Computed values

SrZn2AsSb [P3m1], (11-20) surface, 4.3 Å film; DFT-PBEsol; E_vac − E_VBM: 4.26 eV
trigonal In2NAs(11-20) surface [No. 156], film thickness 7.7 Å; AM05; E_vac − E_VBM: 4.78 eV
zinc-blende SiGe(110) surface [No. 216], 7.9 Å slab, dangling bonds saturated with H; HSE06@PBE; E_vac − E_VBM: 4.90 eV
monoclinic BiSbSe3 [No. 8], free-standing 2D crystal, number of layers: 1; HSE06@PBE (remark: doubtful); E_vac − E_VBM: 6.17 eV